Computed values

Na₂SrSnO₄ (space group #187), ε_[0001] = -1.6%, uniaxial; PBE (remark: doubtful: the gap is so narrow that the bands may be inverted); electron effective mass 0.44 m0
cubic AlBiO₃; PBEsol; electron effective mass 0.19 m0
aluminum orthotantalate (space group #65); PBEsol; electron effective mass 0.82 m0
Ba₃ZrTi₂O₉ (space group #25), external pressure of 8 GPa; r²SCAN; electron effective mass 1.17 m0
orthorhombic tridymite (silicon(IV) oxide) (space group #20), ε_[010] = +3%, uniaxial; GLLB-SC; electron effective mass 0.60 m0 [expt.: SiO2 (amorphous): electron mass = 0.5 m_e (film, tunnelling effective mass, thermally grown thin oxide, Fowler-Nordheim tunnelling)]
Mg₄As₂Se (space group #187); optB88-vdW; electron effective mass 0.10 m0
RbLuS₂ (space group #166), at the lattice parameters of CsLuS₂; LDA; electron effective mass 0.53 m0
ZnWO4 (space group P2/c), -1% uniaxial strain along [010]; PBE (remark: doubtful: the differences between the cells may be largely numerical noise or rounding); electron effective mass 1.42 m0
Li₂TaNbO₆ (space group #146); LAK (remark: doubtful); electron effective mass 1.33 m0
ZrHfO₄ (space group #119), (001) biaxial strain, ε = -1.5%; optB88-vdW; electron effective mass 0.68 m0
In2GaAl3N6 (space group P3m1); PW91; electron effective mass 0.32 m0
Al₂NP (space group #187); PBE+D3(BJ); electron effective mass 0.13 m0
24R-carborundum (space group #160), under +3.6% shear between [0001] and [11̄00]; LDA; electron effective mass 0.46 m0 [expt.: unstrained SiC (6H, P63mc): electron mass = 0.61 m_e]
YSc₂In₂N₅ (space group #166), +1% equibiaxial strain in (112̄0), other strain components zero; PBEsol (remark: doubtful); electron effective mass 0.56 m0
In₂ClBr (space group #38); PBEsol; electron effective mass 0.20 m0
lead zirconate titanate 50/50 (space group #99); PBE (remark: doubtful); electron effective mass 0.93 m0
Cs₂LiBiBr₆ (space group #225), ε_[111] = +1%, uniaxial; LDA (VWN) (remark: doubtful); electron effective mass 0.47 m0
lithium aluminum diselenide (space group #166); LDA; electron effective mass 0.41 m0
HfZrS₄, atomically thin sheet; PBEsol (remark: doubtful); electron effective mass 0.45 m0
2H-AlCuO2 (space group P63/mmc), at 3 GPa; PBEsol; electron effective mass 0.67 m0
Pb₂AlNbO₆ (space group #123); PW91 (remark: doubtful); electron effective mass 0.40 m0
HfSi₂O₆ (space group #5), (001) biaxial strain, ε = +0.8%; PBE; electron effective mass 0.56 m0
SnSi₄C₅ (space group #156); rSCAN; electron effective mass 0.41 m0
Pb₂BiTaO₆ (space group #38); PBE; electron effective mass 0.60 m0
Li₂VNbO₆ (space group #146); PBE+U (remark: doubtful); electron effective mass 1.80 m0
LaLuO3 (space group C2/m); PBEsol; electron effective mass 1.18 m0
Ti₃SiO₈ (space group #65), under +2.4% shear between [010] and [100]; GFN1-xTB (tight binding) (remark: doubtful); electron effective mass 3.06 m0
Zn10SSe8Te (space group Cm), -3% biaxial strain in the (001) plane, other dimensions held; PBE+D3(BJ); electron effective mass 0.12 m0
ScFe₃O₆ (space group #146); vdW-DF-cx (remark: doubtful); electron effective mass 3.22 m0
W₄S₅Se₃ (space group #156); PBE+D3(BJ) (remark: doubtful); electron effective mass 0.45 m0
tin(IV) oxide (space group #154); PBEsol; electron effective mass 0.31 m0 [expt.: SnO2 (P42/mnm): electron mass = 0.3 m_e (density-of-states)]
w-boron nitride (space group #186), (0001) biaxial strain, ε = +1.5%; WC; electron effective mass 0.42 m0